compound	symmetry	system	theory	result
MgMnSn	P4/nmm	Zn substituting for Mg, 1 in 8	r2SCAN	D(E) averaged from about 0.4 eV below to about 0.4 eV above EF 0.430 states/eV per atom; spin polarization around the Fermi energy -27.76 %; cell spin magnetic moment 30.78 μ_B; highest spin magnetic moment among all atomic sites 4.045 μ_B
ordered Mg0.5Zn0.5F	R-3m, rhombohedral	-	r2SCAN	D(E) averaged from about 0.4 eV below to about 0.4 eV above EF 0.129 states/eV per atom
Lu3Sc3Ru4Al2	I4/mmm, tetragonal	-	PBEsol	D(E) averaged from about 0.4 eV below to about 0.4 eV above EF 0.519 states/eV per atom; enthalpy of mixing ΔH_mix from the P4/mmm end members Sc3Ru2Al and Lu3Ru2Al 12.34 meV per atom
cadmium silicon arsenide	P-4m2, tetragonal	Al-for-Si substitution, 1 in every 8 substituted	LDA	D(E) averaged from about 0.4 eV below to about 0.4 eV above EF 0.255 states/eV per atom
Hf2NbWC4	P-1, triclinic	-	HISS	D(E) averaged from about 0.4 eV below to about 0.4 eV above EF 0.244 states/eV per atom
NbWIr6	P-6m2, hexagonal	neutral Ir monovacancy (site 1 of 2), simulation box of 24 atoms	HSE06	D(E) averaged from about 0.4 eV below to about 0.4 eV above EF 0.346 states/eV per atom
ε-iron carbide	-	neutral C interstitial, simulation box of 24 atoms	HISS	D(E) averaged from about 0.4 eV below to about 0.4 eV above EF 0.188 states/eV per atom; spin polarization around the Fermi energy -38.70 %; cell spin magnetic moment 43.83 μ_B; highest spin magnetic moment among all atomic sites 2.744 μ_B
rock salt scandium monosulfide	Fm-3m, cubic	Re-for-Sc substitution, 1 in every 16 substituted	mBEEF	D(E) averaged from about 0.4 eV below to about 0.4 eV above EF 0.496 states/eV per atom
YNiCuSi2	I-4m2, tetragonal	neutral Si monovacancy, simulation box of 25 atoms	HSE06	D(E) averaged from about 0.4 eV below to about 0.4 eV above EF 0.356 states/eV per atom
Zr5MnSb3	P63/mcm, hexagonal	-	r2SCAN	D(E) averaged from about 0.4 eV below to about 0.4 eV above EF 0.676 states/eV per atom; spin polarization around the Fermi energy -8.28 %; highest spin magnetic moment among all atomic sites 3.557 μ_B
ScV2AlO6	R3, rhombohedral	neutral vanadium monovacancy (site 2 of 2), simulation box of 40 atoms	HSE06	D(E) averaged from about 0.4 eV below to about 0.4 eV above EF 0.000 states/eV per atom; cell spin magnetic moment 11 μ_B; highest spin magnetic moment among all atomic sites 1.663 μ_B
W3VS7Se	Pm, monoclinic	neutral vanadium on the W site (next to 4 S and 2 Se), simulation box of 24 atoms	HSE06+D3(BJ)	D(E) averaged from about 0.4 eV below to about 0.4 eV above EF 0.267 states/eV per atom
Ru2NiB2	P4/mbm	-	optB86b-vdW	D(E) averaged from about 0.4 eV below to about 0.4 eV above EF 0.656 states/eV per atom
NbRu2Cu	P4/mmm, tetragonal	neutral Ru monovacancy, simulation box of 32 atoms	r2SCAN	D(E) averaged from about 0.4 eV below to about 0.4 eV above EF 0.831 states/eV per atom
Ir3Co4	R3m	-	MVS	D(E) averaged from about 0.4 eV below to about 0.4 eV above EF 1.014 states/eV per atom; spin polarization around the Fermi energy -47.48 %; highest spin magnetic moment among all atomic sites 1.993 μ_B
Nb4Ru5Zn	P4/mmm, tetragonal	neutral Nb on the Ru site (next to 8 Nb and 6 Ru), simulation box of 40 atoms	vdW-DF-cx	D(E) averaged from about 0.4 eV below to about 0.4 eV above EF 0.864 states/eV per atom
CuS2	R-3m	neutral Cu vacancy, 24-atom cell	r²SCAN+D3(BJ)	D(E) averaged from about 0.4 eV below to about 0.4 eV above EF 0.400 states/eV per atom
RuZn3Cd3	C2/m, monoclinic	-	r²SCAN+SOC	D(E) averaged from about 0.4 eV below to about 0.4 eV above EF 0.372 states/eV per atom
Ca3Zn8In3	C2/m, monoclinic	neutral In monovacancy (8-fold site), simulation box of 28 atoms	vdW-DF2	D(E) averaged from about 0.4 eV below to about 0.4 eV above EF 0.469 states/eV per atom
Al2Fe25	R-3m, rhombohedral	dopants far apart	HSE06	D(E) averaged from about 0.4 eV below to about 0.4 eV above EF 0.488 states/eV per atom; spin polarization around the Fermi energy -52.25 %; cell spin magnetic moment 74.86 μ_B; highest spin magnetic moment among all atomic sites 3.175 μ_B
WP2	Cmc21	Li substituting for W, 25% Li	PBEsol+SOC	D(E) averaged from about 0.4 eV below to about 0.4 eV above EF 0.264 states/eV per atom
YFeB	P4/nmm, tetragonal	neutral B monovacancy, simulation box of 24 atoms	HSE06	D(E) averaged from about 0.4 eV below to about 0.4 eV above EF 0.448 states/eV per atom; spin polarization around the Fermi energy -15.03 %; cell spin magnetic moment 12.57 μ_B; highest spin magnetic moment among all atomic sites 2.265 μ_B
Sr3PtGa3Ge2	P31m, trigonal	-	PBEsol	D(E) averaged from about 0.4 eV below to about 0.4 eV above EF 0.406 states/eV per atom
Y2IrNiAl	Imm2	-	BEEF-vdW	D(E) averaged from about 0.4 eV below to about 0.4 eV above EF 0.761 states/eV per atom